First-principles data

formula	method	remark	rate per path of exchange with a surface atom (25 °C) [s⁻¹]	rate per path of exchange with a surface atom (100 °C) [s⁻¹]	rate per path of exchange with a surface atom (250 °C) [s⁻¹]	rate per path of exchange with a surface atom (400 °C) [s⁻¹]
single adatom of Ru on Cu(100) with one quarter of its top-layer sites taken by Ag	transition-state theory on r2SCAN+rVV10	not checked against measurements; the adatom is metastable, as it's lower once it enters or rearranges the surface; the added element's arrangement is assumed; the prefactor is assumed, and may be tenfold off	340000	9.1e+06	3.9e+08	3.1e+09